DFT results

formula, symmetry, expt., method, result
CoZrLiGe, "F-43m, No. 216", -, r2SCAN, lattice constant a 6.010 Å
Ti5Se4, "I4/m, No. 87", -, r2SCAN, lattice constant a 9.680 Å; lattice constant c 3.496 Å; density 5.630 g/cm³; mean distance to the nearest neighbour 2.599 Å; shortest distance between two atoms 2.589 Å
GaV2C, "R3m, No. 160", GaV2C (P63/mmc): density 6.39 g/cm³ (theoretical density from lattice parameters), PBEsol, lattice constant a 2.895 Å; lattice constant c 19.29 Å; density 6.532 g/cm³; mean distance to the nearest neighbour 2.173 Å; shortest distance between two atoms 2.002 Å
SnAuEr, "P63mc, No. 186", -, PBEsol, lattice constant a 4.637 Å; lattice constant c 7.369 Å; density 11.69 g/cm³; mean distance to the nearest neighbour 2.845 Å; shortest distance between two atoms 2.763 Å